Computed values

| Compound | Functional | Remark | k_hop,down per path (T = 25 °C) [s⁻¹] | k_hop,down per path (T = 100 °C) [s⁻¹] | k_hop,down per path (T = 250 °C) [s⁻¹] | k_hop,down per path (T = 400 °C) [s⁻¹] |
|---|---|---|---|---|---|---|
| single molybdenum adatom at an A-type step, with its square microfacet, on Cu(111) | transition-state theory on r2SCAN+rVV10 | this method missed its lab check on barriers; the adatom is metastable, as it's lower once it enters or rearranges the surface | 29 | 4100 | 1.1e+06 | 2.6e+07 |